Computed values

compound & space group & functional & incompressibility [GPa] \\
\hline
Al3MnY & Pm-3m, cubic & r²SCAN & 95 \\
Al$_{4}$In$_{3}$N$_{8}$Sc & P3m1, trigonal & MACE-MPA-0 (machine-learned potential) & 152 \\
Nb$_{7}$NiZr & Imm2, orthorhombic & PET-OMat-S (machine-learned potential) & 160 \\
Ag$_{6}$Pd$_{7}$ & R$\bar{3}$m, rhombohedral & PET-MAD-S 1.6 (machine-learned potential) & 123 \\
FeMn$_{2}$ & C2/m, monoclinic & SevenNet-0 (machine-learned potential) & 288 \\
Pd2Ni3GeSi3 & Amm2 & PBEsol & 178 \\
CaHfIr & P4/nmm, tetragonal & PET-OMat-S (machine-learned potential) & 68 \\
AlIn2As3 & Cmc21 & HSE06 & 64 \\